Compound; Case; Theory; Remark; Lower end of the Pt–Pt bond-length range [Å]; Length of the longest platinum–platinum bond [Å]; r(Pt_surf–C_ads) [Å]
bare Pt(111) surface; "surface Pt atom (bonded to 9 Pt, and to C of the adsorbate; 0.2 Å above the adsorbate-free surface's top heavy atom; one of 6 alike) beside reacted dicobalt hexacarbonyl tert-butylacetylene (split into C12H9Co2O6 (on Pt) and H (on Pt)), adsorbed at a surface density of 0.94 × 10¹⁴ per cm²"; r2SCAN+rVV10; other products may be lower; 2.70; 2.93; 2.00